First-principles data

crystal	system	method	shortest Sc–C interatomic distance [Å]	shortest Sc–Cl interatomic distance [Å]
gaseous Sc(vinyl)Cl2⁺	doublet, rearranged, cation of: dichloro(vinyl)scandium	ωB97X-D3(BJ)	2.382	2.209